We ran HSE06 on r2SCAN geometries on Pt on Ge's site at the 30° Shockley partial in Ge [Fd-3m] (Burgers vector 1/6⟨112⟩, line along ⟨110⟩, glide plane (111), core structure: glide set, with its core atoms paired along the line, one defect per 16.1 Å of line) (remark: not checked against measurements; an electronic state is unsure) and found that its charge transition level ε(-1/-2) in the bulk, relative to the VBM is 0.67 eV. We ran HSE06 on r2SCAN geometries on sulfur on the antimony sublattice at the Sb-core 30° Shockley partial dislocation in AlSb (aluminium antimonide) [F-43m] (Burgers vector 1/6⟨112⟩, line along ⟨110⟩, glide plane (111), core structure: glide set, with its core atoms paired along the line, one defect per 17.5 Å of line) (remark: not checked against measurements; includes the potential of a charged line, which depends on the cell) and found that its core-site defect level (+1/-1) above bulk Ev is 0.28 eV. We ran HSE06 on r2SCAN geometries on substitutional Cu on the Si site at the C-core 90° Shockley partial in SiC (carborundum) [F-43m] (Burgers vector 1/6⟨112⟩, line along ⟨110⟩, glide plane (111), core structure: glide set, with the double-period reconstruction, one defect per 12.3 Å of line) (remark: not checked against measurements) and found that its charge transition level ε(-1/-2) in the bulk, relative to the VBM is 1.93 eV. We ran HSE06 on r2SCAN geometries on interstitial Zr at the Frank partial of vacancy type in Si [Fd-3m] (Burgers vector 1/3⟨111⟩, line along ⟨110⟩, fault plane (111), core structure: 5/7 ring, with every atom fourfold, one defect per 15.4 Å of line) (remark: not checked against measurements) and found that its charge transition level ε(0/-1) in the bulk, relative to the VBM is 1.07 eV. When Si substituting for Ga at the Ga core of an intrinsic (vacancy-type) Frank partial in GaAs (gallium(III) arsenide) [F-43m] (Burgers vector 1/3⟨111⟩, line along ⟨110⟩, fault plane (111), lowest core structure found, one defect per 16.0 Å of line) is calculated with HSE06 on r2SCAN geometries (remark: not checked against measurements; includes the potential of a charged line, which depends on the cell), the core-site defect level (+1/-1) above bulk Ev is 0.91 eV. We ran r2SCAN meta-GGA on interstitial Ag at the Te core of the Frank partial of interstitial type in CdTe [F-43m] (Burgers vector 1/3⟨111⟩, line along ⟨110⟩, fault plane (111), lowest core structure found, one defect per 18.5 Å of line) (remark: not checked against measurements; includes the potential of a charged line, which depends on the cell) and found that its core-site defect level (+1/0) above bulk Ev is 0.62 eV and its core-site defect level (0/-1) above bulk Ev is 0.82 eV. When substitutional Cu on the Ga site at a pure-screw threading dislocation (b = c) in GaN (gallium(III) nitride) [P6_3mc] (Burgers vector [0001], line along [0001], lowest core structure found, one defect per 10.4 Å of line) is calculated with r2SCAN meta-GGA (remark: not checked against measurements), the core-site defect level (+1/0) above bulk Ev is 1.28 eV, the core-site defect level (0/-2) above bulk Ev is 2.22 eV, the charge transition level ε(+1/0) in the bulk, relative to the VBM is 0.19 eV, the charge transition level ε(0/-1) in the bulk, relative to the VBM is 0.92 eV and the charge transition level ε(-1/-2) in the bulk, relative to the VBM is 2.29 eV. When the In vacancy at the In-core 30° Shockley partial in InP (indium(III) phosphide) [F-43m] (Burgers vector 1/6⟨112⟩, line along ⟨110⟩, glide plane (111), core structure: glide set, with its core atoms paired along the line, one defect per 16.7 Å of line) is calculated with HSE06 on r2SCAN geometries (remark: not checked against measurements; includes the potential of a charged line, which depends on the cell; a neighbour fills the vacancy at the core or in the bulk), the core-site defect level (+1/-1) above bulk Ev is 1.05 eV. We ran r2SCAN meta-GGA on Ge on P's site at the B core of the 30° Shockley partial in BP [F-43m] (Burgers vector 1/6⟨112⟩, line along ⟨110⟩, glide plane (111), core structure: glide set, with its core atoms paired along the line, one defect per 12.8 Å of line) (remark: not checked against measurements; includes the potential of a charged line, which depends on the cell) and found that its core-site defect level (0/-1) above bulk Ev is 0.35 eV.